{"compound": "polar orthorhombic (Pca2_1) Hf0.5Zr0.5O2, V on 12.5% of cation sites, compensating cation vacancies on 3.12% of cation sites", "system": "fully relaxed (zero stress), one Zr14Hf13V4O64 SQS realization, single ferroelectric domain, Voigt axes 1 ∥ long lattice vector and 3 ∥ P counted from fluorite", "method": "DFT (PBEsol)", "remark": "not checked against measurements; uncertain, as one strain is very soft", "d33 [pm/V]": 0.3, "d31 [pm/V]": -109.6, "d32 [pm/V]": -3.4, "d15 [pm/V]": -118.6, "d24 [pm/V]": 12.1}
{"compound": "Pca2_1 Hf0.5Zr0.5O2:Sn with 6.25% Sn on the cation sublattice and 1.56% uncompensated O vacancies on the O sublattice", "system": "fully relaxed (zero stress), one Hf15Zr15Sn2O63 SQS realization, single ferroelectric domain, Voigt axes 1 ∥ long lattice vector and 3 ∥ P counted from fluorite", "method": "HSE06 hybrid DFT", "remark": "not checked against measurements", "d33 [pm/V]": -1.6, "d31 [pm/V]": -6.8, "d32 [pm/V]": -2.1, "d15 [pm/V]": -5.7, "d24 [pm/V]": 6.0, "d33,f with in-plane substrate clamping, along c [pm/V]": -3.67}
{"compound": "AlN (wurtzite), Gd content 4.17% of cation sites", "system": "cell and ions relaxed to zero stress, one Al46Gd2N48 SQS cell, single ferroelectric domain", "method": "r2SCAN meta-GGA", "remark": "the same calculation in r2SCAN+rVV10 missed its lab check", "d33 [pm/V]": 5.6, "d31 [pm/V]": -2.3, "d15 [pm/V]": -3.0, "d33,f with in-plane substrate clamping, along c [pm/V]": 4.18}
{"compound": "wurtzite Al0.75Sc0.25N with substitutional Ca on 6.25% of cations, charge-compensated by N vacancies on 2.08% of the N sublattice", "system": "cell and ions relaxed to zero stress, one Al33Sc12Ca3N47 SQS cell, single ferroelectric domain", "method": "r2SCAN meta-GGA", "remark": "the same calculation in r2SCAN+rVV10 missed its lab check", "d33 [pm/V]": 22.1, "d31 [pm/V]": -6.9, "d15 [pm/V]": -3.3, "d33,f with in-plane substrate clamping, along c [pm/V]": 14.47}
{"compound": "polar orthorhombic (Pca21) HfO2 with uncompensated vacancies on 1.56% of the O sites", "system": "stress-free, Hf32O63 cell, single domain, axis 1 the long one and 3 along the polarization as counted from fluorite", "method": "HSE06 hybrid DFT", "remark": "not checked against measurements", "d33 [pm/V]": -2.0, "d31 [pm/V]": -3.5, "d32 [pm/V]": -1.5, "d15 [pm/V]": -3.1, "d24 [pm/V]": 5.5, "d33,f with in-plane substrate clamping, along c [pm/V]": -3.45}
{"compound": "Ca-substituted polar orthorhombic HfO2 with Ca on 6.25% of cation sites and 3.12% of the O sites vacant to compensate it", "system": "fully relaxed (zero stress), one Hf30Ca2O62 SQS realization, single ferroelectric domain, Voigt axes 1 ∥ long lattice vector and 3 ∥ P counted from fluorite", "method": "DFT (PBEsol)", "remark": "not checked against measurements", "d33 [pm/V]": -1.6, "d31 [pm/V]": -1.6, "d32 [pm/V]": -2.6, "d15 [pm/V]": -2.3, "d24 [pm/V]": 6.8, "d33,f with in-plane substrate clamping, along c [pm/V]": -3.00}
{"compound": "Al0.75Sc0.25N (wurtzite), La content 12.5% of cation sites", "system": "cell and ions relaxed to zero stress, one Al30Sc12La6N48 SQS cell, single ferroelectric domain", "method": "r2SCAN meta-GGA", "remark": "the same calculation in r2SCAN+rVV10 missed its lab check", "d33 [pm/V]": 17.2, "d31 [pm/V]": -7.2, "d15 [pm/V]": -5.6, "d33,f with in-plane substrate clamping, along c [pm/V]": 9.79}
{"compound": "Ti-doped polar orthorhombic Hf0.5Zr0.5O2 (Pca2₁) with Ti on 9.38% of cation sites", "system": "fully relaxed (zero stress), one Zr15Hf14Ti3O64 SQS realization, single ferroelectric domain, Voigt axes 1 ∥ long lattice vector and 3 ∥ P counted from fluorite", "method": "r2SCAN meta-GGA", "remark": "not checked against measurements", "d33 [pm/V]": -2.6, "d31 [pm/V]": -11.3, "d32 [pm/V]": -2.3, "d15 [pm/V]": -9.0, "d24 [pm/V]": 7.2, "d33,f with in-plane substrate clamping, along c [pm/V]": -5.28}
{"compound": "polar orthorhombic (Pca21) HfO2 with Si on 6.25% of the cation sites, with the dopants filling adjacent cation planes in turn, normal to the polar phase's b axis", "system": "stress-free, Hf30Si2O64 cell, single domain, axis 1 the long one and 3 along the polarization as counted from fluorite", "method": "HSE06 hybrid DFT", "remark": "not checked against measurements; the polar phase is strongly distorted; uncertain, as one strain is very soft; linear only in small strains", "d33 [pm/V]": -0.6, "d31 [pm/V]": -14.7, "d32 [pm/V]": -0.4, "d15 [pm/V]": -15.0, "d24 [pm/V]": 11.9}
{"compound": "Cd-substituted polar orthorhombic ZrO2 with Cd on 6.25% of cation sites and 3.12% of the O sites vacant to compensate it", "system": "fully relaxed (zero stress), one Zr30Cd2O62 SQS realization, single ferroelectric domain, Voigt axes 1 ∥ long lattice vector and 3 ∥ P counted from fluorite", "method": "DFT-LDA", "remark": "not checked against measurements", "d33 [pm/V]": -2.9, "d31 [pm/V]": 0.9, "d32 [pm/V]": -3.8, "d15 [pm/V]": -0.3, "d24 [pm/V]": 8.9, "d33,f with in-plane substrate clamping, along c [pm/V]": -3.94}
{"compound": "polar orthorhombic (Pca21) HfO2 with Eu on 6.25% of the cation sites and compensating vacancies on 1.56% of the O sites", "system": "stress-free, one quasi-random Hf30Eu2O63 cell, single domain, axis 1 the long one and 3 along the polarization as counted from fluorite", "method": "HSE06 hybrid DFT", "remark": "not checked against measurements", "d33 [pm/V]": -1.8, "d31 [pm/V]": -3.8, "d32 [pm/V]": -1.7, "d15 [pm/V]": -3.9, "d24 [pm/V]": 5.5, "d33,f with in-plane substrate clamping, along c [pm/V]": -3.33}
{"compound": "Ga-Gd co-doped wurtzite AlN with 12.5% Ga and 12.5% Gd on the cation sites", "system": "cell and ions relaxed to zero stress, one Al36Ga6Gd6N48 SQS cell, single ferroelectric domain", "method": "HSE06 hybrid DFT", "remark": "the same calculation in r2SCAN+rVV10 missed its lab check", "d33 [pm/V]": 7.3, "d31 [pm/V]": -3.2, "d15 [pm/V]": -4.2, "d33,f with in-plane substrate clamping, along c [pm/V]": 4.93}
{"compound": "Ca-Zr co-doped wurtzite GaN with 4.17% Ca and 4.17% Zr on the cation sites", "system": "cell and ions relaxed to zero stress, one Ga44Ca2Zr2N48 SQS cell, single ferroelectric domain", "method": "DFT-LDA", "remark": "the same calculation in r2SCAN+rVV10 missed its lab check", "d33 [pm/V]": 4.4, "d31 [pm/V]": -2.1, "d15 [pm/V]": -3.8, "d33,f with in-plane substrate clamping, along c [pm/V]": 3.09}
{"compound": "Ce-substituted polar orthorhombic HfO2 (12.5% of cation sites) with plane-by-plane dopant filling of adjacent cation planes normal to the Pca2_1 c axis", "system": "at zero stress, Hf28Ce4O64 supercell without domain walls, tensor axes: 1 long axis, 3 along P (P = 0 in fluorite)", "method": "r2SCAN+rVV10", "remark": "not checked against measurements", "d33 [pm/V]": -2.5, "d31 [pm/V]": -2.2, "d32 [pm/V]": -2.2, "d15 [pm/V]": -1.7, "d24 [pm/V]": 6.5, "d33,f with in-plane substrate clamping, along c [pm/V]": -3.97}
{"compound": "polar orthorhombic (Pca21) Hf0.5Zr0.5O2 with Si on 6.25% of the cation sites", "system": "stress-free, one quasi-random Hf15Zr15Si2O64 cell, single domain, axis 1 the long one and 3 along the polarization as counted from fluorite", "method": "r2SCAN meta-GGA", "remark": "not checked against measurements; uncertain, as one strain is very soft", "d33 [pm/V]": -22.6, "d31 [pm/V]": -37.6, "d32 [pm/V]": 8.2, "d15 [pm/V]": -625.1, "d24 [pm/V]": 16.6}
{"compound": "Li-In co-doped wurtzite ZnO with 25% Li and 25% In on the cation sites", "system": "cell and ions relaxed to zero stress, one Zn24Li12In12O48 SQS cell, single ferroelectric domain", "method": "HSE06 hybrid DFT", "remark": "the same calculation in r2SCAN+rVV10 missed its lab check", "d33 [pm/V]": 34.4, "d31 [pm/V]": -13.2, "d15 [pm/V]": -13.4, "d33,f with in-plane substrate clamping, along c [pm/V]": 17.07}